tetragonal Pd3PtS4 (P42/m) was studied in r2SCAN, where its formation energy per atom equals -0.48 eV atom⁻¹.
triclinic Ca7Zn24GeO32 (P1) (spin polarisation off) was studied in B3LYP, where its formation energy per atom equals -1.91 eV atom⁻¹.
Within r2SCAN, tetragonal Zn4OF6 (P42/nmc) is found to have a formation energy per atom of -2.38 eV atom⁻¹.
Within HSE06, GaO (Imm2) is found to have a formation energy per atom of -1.65 eV atom⁻¹.
Within r2SCAN, hexagonal Au2Ga2Sn (P63/mmc) is found to have a formation energy per atom of -0.20 eV atom⁻¹.
Pr4PdHg (F-43m) was studied in r²SCAN+rVV10, where its formation energy per atom equals -0.48 eV atom⁻¹.
monoclinic YScSi2O7 (C2) was studied in r2SCAN, where its formation energy per atom equals -3.47 eV atom⁻¹.
Ga2GeSe (I-42d) was studied in r²SCANh, where its formation energy per atom equals -0.37 eV atom⁻¹.